Calculations on a (100)-oriented surface of Pt4Sn in I4/m (9.4 Å thick layer) with GGA-PBEsol yield a work function of 5.12 eV.
Calculations on Cu4Zn2SiGeS8 in Amm2 with HSE yield an excess enthalpy over a mechanical mixture of I-42m Cu2ZnGeS4 and I-42m Cu2ZnSiS4 of 1.182 meV per atom.